{"formula": "Y3Co8Ge", "sg": "P63/mmc", "case": "compare: mixture", "xc": "RPBE", "RPBE equilibrium volume [Å³/atom]": 15.26, "RPBE formation energy [eV per atom]": -0.223, "RPBE max. site moment [Bohr magnetons]": 1.60}
{"formula": "CoCuO2", "sg": "P4_2/mmc", "xc": "r2SCAN+U", "ρ [g/cm3]": 5.67, "decomposition energy (negative if stable) [meV/atom]": 63}
{"formula": "Sr7GdMn8Se8O48", "sg": "P1", "xc": "r2SCAN+U", "remark": "the magnetic order is undecided", "maximum local magnetic moment [Bohr magnetons]": 6.86, "magnetization [T]": 0.18, "energy change from FM to the most stable non-FM ordering [meV per magnetic atom]": -1}
{"formula": "NaRhSn", "sg": "P4/nmm", "xc": "r2SCAN meta-GGA", "ρ [g/cm3]": 6.00, "decomposition energy (negative if stable) [meV/atom]": -50, "cohesive energy per atom [eV per atom]": 3.68, "N(EF) [per eV per atom]": 0.20}
{"formula": "AuMnSe2", "sg": "P6_3/mmc", "xc": "r2SCAN meta-GGA", "ρ [g/cm3]": 7.28, "decomposition energy (negative if stable) [meV/atom]": 53, "cohesive energy per atom [eV per atom]": 3.41, "N(EF) [per eV per atom]": 0.33}
{"formula": "Ba9Ca3Fe8La4O30(001) slab", "sg": "P1", "xc": "r2SCAN+U", "surface formation energy [J/m2]": 1.1}
{"formula": "As2GeMg(103) slab", "sg": "I-42d", "xc": "r2SCAN meta-GGA", "surface formation energy [J/m2]": 0.8}
{"formula": "AlCdInO4", "sg": "P4_122", "xc": "the study of doping limits (r2SCAN, against HSE06's band edges)", "p-type pinning level E_pin − E_VBM [eV]": 1.81, "n-type doping limit (E_CBM − EF) [eV]": -0.27}
{"formula": "F2Mg", "sg": "I4_1/amd", "xc": "r2SCAN+rVV10", "shear modulus G [GPa]": 34, "Young's modulus (Y) [GPa]": 90, "measured": "F2Mg (P42/mnm): shear modulus 54.5 GPa (polycrystal), Young's modulus 142 GPa (293 K)"}
{"formula": "AgO6SrTaTi", "sg": "R3", "xc": "r2SCAN meta-GGA", "ρ [g/cm3]": 7.14, "decomposition energy (negative if stable) [meV/atom]": 36, "cohesive energy per atom [eV per atom]": 6.27}
{"formula": "AlHfTi2", "sg": "Cmcm", "xc": "r2SCAN meta-GGA", "remark": "the magnetic order is undecided", "maximum local magnetic moment [Bohr magnetons]": 0.34, "magnetization [T]": 0.00, "absolute value of the spin polarization at EF [%]": 0.00, "energy change from FM to the most stable non-FM ordering [meV per magnetic atom]": -3.7}
{"formula": "RbGaF3", "sg": "P4/nmm", "xc": "r2SCAN meta-GGA", "ρ [g/cm3]": 4.20, "decomposition energy (negative if stable) [meV/atom]": 96, "cohesive energy per atom [eV per atom]": 3.99}
{"formula": "CTaV", "sg": "P3m1", "case": "interstitial H atom", "xc": "r2SCAN meta-GGA", "binding energy Eb of one inserted H atom [eV]": 0.40, "ΔV on adding one H atom [Å3]": 2.0, "change in total magnetic moment of the cell on adding one H atom [Bohr magnetons]": 0.00}
{"formula": "BeCaCdF4O4S", "sg": "I-4m2", "case": "gap: HSE06, wavelength: 589, thickness: 500", "xc": "r2SCAN with independent particles and HSE06's gap, where absorption reaches 1 per μm", "remark": "1.14 eV above the gap", "photon energy at which the absorption coefficient reaches 1 μm⁻¹ [eV]": 7.71}
{"formula": "Cl4GeRb2", "sg": "Pnma", "case": "treated as non-magnetic", "xc": "r2SCAN+rVV10", "enthalpy of formation [eV per atom]": -1.8}
{"formula": "Sc3ZrC2NH2", "sg": "R3m", "xc": "r2SCAN meta-GGA", "shear modulus G [GPa]": 114, "Young's modulus (Y) [GPa]": 275}